Calculated properties

Within DFT (r2SCAN), KLa2Ta3O11 (P321, #150) is found to have a density ρ of 7.39 g/cm3 and a cohesion energy of 7.00 eV/atom. GeS2 (Cmc21, #36) (gap: HSE06, wavelength: 589, thickness: 500) was studied in r2SCAN with independent particles and HSE06's gap, at long wavelengths, where its long-wavelength refractive index (IPA) equals 2.31 and its zero-frequency birefringence at the independent-particle level equals 0.033. As measured, GeS2 (amorphous) has a refractive index of 2.2 (at 589 nm).